Formula  Space group  Method  Result
Rb$_2$ZnCl$_4$  Pnma  DFT-HSE06  calculated direct gap E$_g$^dir 5.98 eV; calculated SOC-corrected band gap 5.97 eV
KTlBr$_4$  Pnna  DFT-HSE06  calculated E$_{gap}$ 2.80 eV
Cu$_2$Ga$_2$Se$_7$Cl$_8$  C2/c  r²SCAN+rVV10  m$_h$* (16° from a) 2.6 mₑ; hole effective mass along the b axis 7.7 mₑ; m$_h$ at 16° to the (001) plane normal 9.8 mₑ
AgTeS$_2$O$_8$  C2/m  r²SCAN+rVV10  atomic volume 13.8 Å3/atom
Ti2NiRh  P4/mmm  DFT-r2SCAN  formation enthalpy -0.57 eV/atom
K$_5$CuTeS$_2$  P4/mmm  r²SCAN+rVV10  atomic volume 39.9 Å3/atom
ordered Rb$_{0.5}$K$_{0.5}$InCl$_2$  P2/m  r²SCAN+rVV10  indium 5p occupation number per atom 0.8; chlorine 3p occupation number per atom 5.6; centre of gravity of the occupied Cl 3p states with respect to the top of the valence band -2.44 eV
CdGeAsP  I2$_1$2$_1$2$_1$  GW (G0W0 from r²SCAN)  calculated E$_{gap}$ 1.03 eV
CaSb$_2$O$_4$  C2/m  r²SCAN+rVV10  effective mass of electrons 1.10 mₑ
LaCoHf$_2$N$_4$  Cmcm  DFT-r2SCAN  atomic volume 12.6 Å3/atom
Sc2Co5B4  Fmmm  DFT-r2SCAN  imaginary part of the dielectric constant due to interband transitions at 0.5 eV 33; imaginary part of the dielectric constant due to interband transitions at 0.75 eV 45; imaginary part of the dielectric constant due to interband transitions at 1 eV 47; imaginary part of the dielectric constant due to interband transitions at 1.25 eV 35; imaginary part of the dielectric constant due to interband transitions at 1.5 eV 27; imaginary part of the dielectric constant due to interband transitions at 2 eV 17
CoGa$_2$TiO$_6$  R3  r²SCAN+U  minimum gallium–oxygen bond distance d$_{min}$ 1.90 Å; minimum titanium–oxygen bond distance d$_{min}$ 1.91 Å; minimum cobalt–oxygen bond distance d$_{min}$ 2.02 Å